First-principles data

Calculations on substitutional Cu (Cu_Si) in Si (charge +1, spin 1, about C3v symmetry, nucleus: Si with 4 Si at 2.35 to 2.39 Å, 3.87 Å from the atom with the most spin, mean of 3 alike) with DD-PBE0 on HSE06 geometries (remark: the ground state is unsure; the isotropic part lacks core polarization) yield a ²⁹Si Fermi contact term of -2.77 MHz and a b(²⁹Si) (A∥ = a + 2b) of -1.31 MHz.